DFT results

[r2SCAN molecular dynamics] monolayer of MoS2, then modified (S replaced by 2 O: 2.9 per nm²), recoil ejection of O from the surface, kick along the outward normal to the O atom, which has 1 O-Mo bond to the surface and is outermost, 1.40 nm² cell at 0 K, one trajectory after a recoil of 7.327 eV: greatest force pulling the O back = 6.63 eV/Å, rise of the O at the greatest force = 0.36 Å, angle of its flight from the normal (as the O comes clear) = 35 degrees, kinetic energy of its lateral motion (as the O comes clear) = 0.17 eV, kinetic energy of the slab (as the O comes clear) = 0.17 eV, largest displacement in the slab (as the O comes clear) = 0.33 Å